Simulation summary

At the PBEsol level, Mg2CdZnTe4 in Amm2 shows a harmonic mean of the directional hole effective masses of 0.308 m_e, a VRH shear modulus G of 14.22 GPa, a Young's modulus E in the Hill approximation of 38.15 GPa, a νH of 0.341 and a polycrystalline longitudinal sound velocity of 3.522 km s⁻¹.